Computed values

r2SCAN+rVV10 gives a surface O atom (bonded to Ta, and to Si of the adsorbate; accepting an H bond from O; 1.2 Å below the adsorbate-free surface's top heavy atom) beside reacted SiCl4 (split into Cl3Si (on O) and Cl (with no bond to the surface)) on a-Ta$_2$O$_5$ (4.7 OH/nm²) (surface coverage 0.79 nm⁻²) (remark: one small patch, and a learned potential made the glass; the surface is metastable, as it has a lower form; other products may be lower) a bond length O-Ta of 1.99 Å, a bond length O-Si (to the adsorbate) of 1.60 Å and a hydrogen-bond length from H to its acceptor (accepted from O) of 2.17 Å.